Formula	Space group	Theory	Result
C16H10N2OS	P-1, no. 2	r2SCAN+rVV10	elastic stiffness constant C11 22.8 GPa; elastic stiffness constant C12 9.8 GPa; elastic stiffness constant C13 11.9 GPa; elastic stiffness constant C22 19.5 GPa; elastic stiffness constant C23 9.3 GPa; elastic stiffness constant C33 16.1 GPa
CaBiO2I	Cmcm, no. 63	HSE06	calculated direct gap Eg^dir 4.12 eV; bandgap calculated with spin–orbit coupling (SOC) 3.46 eV; calculated minimum direct band gap with spin-orbit coupling 3.61 eV